Computed values

| Compound | Symmetry | Case | Method | Remark | Result | experimental value |
|---|---|---|---|---|---|---|
| 4H-SiC | No. 186 | B_{Si}, charge-state-specific ground-state geometry | HSE06 hybrid DFT | not checked against measurements | transition level above valence band (0/-1) 0.32 eV; pressure coefficient of the transition level's height above the valence band (0/-1) -12 meV/GPa; pressure coefficient of the transition level's depth below the conduction band (0/-1) 15 meV/GPa | SiC (4H, P63mc): defect level above the valence band = 0.3 eV (for B, acceptor) |
| monoclinic ZrO2 | - | As_{O}, 4e site, 3 Zr + 1 O neighbors, mean distance 2.21 Å | G0W0 from r²SCAN + r²SCAN relaxation energies | an unsure finite-size correction; the host's gap may be too narrow; not converged with the cell's size; not checked against measurements | transition level above valence band (+5/+3) 2.12 eV | - |
| an adatom of In on free-standing monolayer 2H-MoTe2 | - | - | r²SCAN+rVV10+SOC | such values missed their lab check | transition level above valence band (+1/0) 0.69 eV; transition level below conduction band (+1/0) 0.34 eV; transition level relative to the vacuum level (+1/0) -4.25 eV; transition level above valence band (0/-1) 1.28 eV; transition level below conduction band (0/-1) -0.24 eV; transition level relative to the vacuum level (0/-1) -3.67 eV | - |
| HfZrO4 | No. 65 | Ga_{Hf} | DD-RSH-CAM | this method missed its lab check | transition level above valence band (0/-1) 1.58 eV; transition level below conduction band (0/-1) 4.87 eV | - |
| YAl3N4 | Cm | P on Y's site, an ordered alloy | DD-RSH-CAM | - | transition level above valence band (+2/0) 4.02 eV; transition level below conduction band (+2/0) 0.25 eV | - |
| α-Al2O3 | R-3c | Os on Al's site, net spin 1 μB at charge 0 and 0 μB at charge -1 | r2SCAN meta-GGA | this method missed its lab check | transition level above valence band (0/-1) 4.21 eV; transition level below conduction band (0/-1) 2.94 eV | - |
| HfSiO4 | No. 141 | Zn_{Hf} | r²SCAN with HSE06 band edges + a polaron self-interaction correction | a charge may not be stable; the host's gap may be too narrow; the carriers probably lie mostly on the host's atoms | transition level above valence band (-1/-2) 1.58 eV; transition level below conduction band (-1/-2) 5.66 eV | - |
| rhenium substituting for tungsten next to one hydrogen adatom in free-standing monolayer 2H-WSe2 | - | - | r²SCAN+rVV10+SOC | the same atoms are lower as another defect; such values missed their lab check | transition level above valence band (0/-1) 1.70 eV; transition level below conduction band (0/-1) -0.29 eV; transition level relative to the vacuum level (0/-1) -3.38 eV | - |
| same-plane pair of adjacent selenium vacancies in an isolated GaSe monolayer | - | - | r²SCAN+rVV10+SOC | such values missed their lab check | transition level above valence band (+2/+1) -0.22 eV; transition level below conduction band (+2/+1) 2.79 eV; transition level relative to the vacuum level (+2/+1) -6.28 eV; transition level above valence band (+1/0) 0.18 eV; transition level below conduction band (+1/0) 2.39 eV; transition level relative to the vacuum level (+1/0) -5.88 eV | - |
| an extra Co atom in amorphous GeSe2 | - | mean over cells' lowest sites | r2SCAN meta-GGA | not checked against measurements; a learned potential made the glass; the guest binds to a flaw of the glass in some cells; inside a band | transition level above valence band (+2/0) -0.03 eV | - |
| beta-Ga2O3 | C2/m | As on O's site, on the 4i site with 3 Ga neighbours at a mean 1.87 Å | HSE06 hybrid DFT | the host's gap may be too narrow; not checked against measurements | transition level above valence band (+1/-1) 3.68 eV; transition level below conduction band (+1/-1) 0.55 eV | - |
| excess Y atom in non-crystalline Si3N4 | - | ground-state site in each structural model, averaged over models | r²SCAN+rVV10 on r²SCAN geometries | not checked against measurements; a learned potential made the glass; the guest binds to a flaw of the glass in some cells | transition level above valence band (+3/+1) 0.81 eV | - |
| ferroelectric orthorhombic HfO2 | - | Ag_{Hf} | HSE06 hybrid DFT | less sure for a partly filled d or f shell; the carriers may be the host's own; a charge may not be stable; the host's gap may be too narrow | transition level above valence band (+1/0) 0.56 eV; transition level below conduction band (+1/0) 5.51 eV | - |
| AlN | - | C_{i}, charge-state-specific ground-state geometry | HSE06 hybrid DFT | not checked against measurements | transition level above valence band (+2/+1) 2.11 eV; pressure coefficient of the transition level's height above the valence band (+2/+1) 3 meV/GPa; pressure coefficient of the transition level's depth below the conduction band (+2/+1) 40 meV/GPa | - |
| beta-Si3N4 | - | As_{Si}, total magnetic moment 1 μB for q = -4 and 0 μB for q = -5 | r2SCAN meta-GGA | it has rearranged away from the named sites; one charge is never the lowest (negative U); an unsure charge correction; this method missed its lab check | transition level above valence band (-4/-5) 4.80 eV; transition level below conduction band (-4/-5) 0.19 eV | - |
| interstitial O in amorphous In-Ga-Zn oxide (In:Ga:Zn = 1:2:1) | - | at a site where it rests at charge 0 as a peroxide ion, with O bonded to In at 2.11 Å, Zn at 2.11 Å, and O bonded to Ga at 1.85 Å, In at 2.32 Å | r2SCAN meta-GGA | a learned potential made the glass; not checked against measurements, and a related check on crystals missed; one site in one model | transition level above valence band (0/-2) 0.62 eV | - |
| vanadium on Hf's site in free-standing monolayer 1T-HfSe2 | - | - | r²SCAN+rVV10 | a shallow level, mostly set by the cell's size; depends on the cell's size; such values missed their lab check | transition level above valence band (0/-1) 0.18 eV; transition level below conduction band (0/-1) 0.77 eV; transition level relative to the vacuum level (0/-1) -5.72 eV | - |
| Mg_Si in free-standing monolayer MoSi2N4 | - | - | rev-vdW-DF2 | such values missed their lab check | transition level above valence band (0/-1) 0.44 eV; transition level below conduction band (0/-1) 1.33 eV; transition level relative to the vacuum level (0/-1) -5.14 eV | - |
| ZnO | - | Mg_{i} | DD-RSH-CAM + a hydrogenic model with r²SCAN's band mass | a lower state may be missing; the host's gap may be too wide; this method missed its lab check | transition level above valence band (+2/+1) 3.81 eV; transition level below conduction band (+2/+1) 0.13 eV; transition level above valence band (+1/0) 3.91 eV; transition level below conduction band (+1/0) 0.03 eV | - |
| bixbyite In2O3 | - | Mo_{i} | r²SCAN with HSE06 band edges | a lower state may be missing; less sure for a partly filled d or f shell; an unsure finite-size correction; the host's gap may be too narrow | transition level above valence band (+5/+4) 1.06 eV; transition level below conduction band (+5/+4) 1.54 eV; transition level above valence band (+4/+3) 1.43 eV; transition level below conduction band (+4/+3) 1.17 eV | - |
| In on W's site in free-standing monolayer 2H-WS2 | - | - | r²SCAN+rVV10 | such values missed their lab check | transition level above valence band (-1/-2) 2.12 eV; transition level below conduction band (-1/-2) -0.15 eV; transition level relative to the vacuum level (-1/-2) -3.83 eV | - |
| 2H-MoS2 | No. 194 | K_{Mo} | DD-RSH-CAM | not converged with the cell's size | transition level above valence band (0/-1) 0.31 eV; transition level below conduction band (0/-1) 1.15 eV | - |
| N occupying the oxygen site in a-InGaZnO4 cooled from the melt at 270 K/ps | - | O site, first shell in the undefected cell: 2 Ga at 1.90, 2.04 Å + 2 In at 2.12, 2.30 Å | r2SCAN meta-GGA | a learned potential made the glass; not checked against measurements, and a related check on crystals missed; one site in one model | transition level above valence band (+1/-1) 1.04 eV | - |
| GaN | - | Pt_{i}, total magnetic moment 1 μB for q = +1 and 0 μB for q = 0 | DD-r²SCAN | - | transition level above valence band (+1/0) 1.39 eV; transition level below conduction band (+1/0) 2.30 eV | - |
| rutile MgF2 | P42/mnm | interstitial B | G0W0 from r²SCAN + r²SCAN relaxation energies | a lower state may be missing; an unsure finite-size correction; a charge may not be stable; the host's gap may be too narrow; not converged with the cell's size; not checked against measurements | transition level above valence band (+3/+2) 7.72 eV; transition level above valence band (+2/+1) 7.53 eV | - |
| hexagonal La2O3 | - | v_{O}, O site with La coordination number 6 and average bond distance 2.73 Å, supercell moment 1 μB for charge +1, 0 μB for charge 0 | DD-r²SCAN | - | transition level above valence band (+1/0) 4.65 eV; transition level below conduction band (+1/0) 1.38 eV | - |
| B-Ta2O5 | - | Cr_{i} | DD-RSH-CAM | a lower state may be missing; less sure for a partly filled d or f shell; a charge may not be stable; this method missed its lab check | transition level above valence band (+4/+3) 1.12 eV; transition level below conduction band (+4/+3) 4.53 eV | - |
| α-As2Se3 | - | W_{i} | r²SCAN+rVV10 with HSE06 band edges | a lower state may be missing; spin-orbit coupling matters here, and is left out; less sure for a partly filled d or f shell; a charge may not be stable | transition level above valence band (+3/+2) 0.17 eV; transition level below conduction band (+3/+2) 1.83 eV | - |
| hexagonal MoSi2 | - | Mg_{i} | HSE06 hybrid DFT | an unsure finite-size correction; a charge may not be stable; a lower state may be missing; this method missed its lab check | transition level above valence band (+2/+1) 0.16 eV; transition level below conduction band (+2/+1) 0.38 eV | - |
| SH occupying one Se site in an unsupported 1T-phase PtSe2 monolayer | - | - | HSE06 hybrid DFT | such values missed their lab check | transition level above valence band (+1/0) 0.97 eV; transition level below conduction band (+1/0) 1.01 eV; transition level relative to the vacuum level (+1/0) -5.16 eV; transition level above valence band (0/-1) 1.57 eV; transition level below conduction band (0/-1) 0.41 eV; transition level relative to the vacuum level (0/-1) -4.57 eV | - |
| ZnSe | - | P_{i} | G0W0 from r²SCAN + r²SCAN relaxation energies | a lower state may be missing; a charge may not be stable; an unsure finite-size correction; the host's gap may be too narrow; not converged with the cell's size; not checked against measurements | transition level above valence band (+3/+2) 0.39 eV | - |
| interstitial Se inside the layer of free-standing Janus 2H-MoSSe monolayer | - | - | r²SCAN+rVV10+SOC | the same atoms are lower as another defect; such values missed their lab check | transition level above valence band (+2/+1) -0.31 eV; transition level below conduction band (+2/+1) 1.91 eV; transition level relative to the vacuum level (+2/+1) -6.12 eV; transition level above valence band (+1/0) 0.35 eV; transition level below conduction band (+1/0) 1.25 eV; transition level relative to the vacuum level (+1/0) -5.47 eV | - |